Calculated properties

Crystal & Case & Method & Remark & Bader charge of the Ge atom [e] & Total Bader charge of the ligands [e] & Outward displacement of the Ge atom [Å] & Length of the Ge atom's shortest bond to the surface [Å] & Number of the Ge atom's remaining bonds to the surface \\
\hline
bare rutile-phase GeO2(110) slab & top Ge atom (originally bonded to 5 O) carrying 3 HCOO (the surface has 3 H on its O atoms), surface area of 1.43 nm² per cell & r²SCAN+rVV10 & a state may be metastable; sensitive to the slab's thickness & 2.57 & -1.99 & 1.73 & 1.88 & 3 \\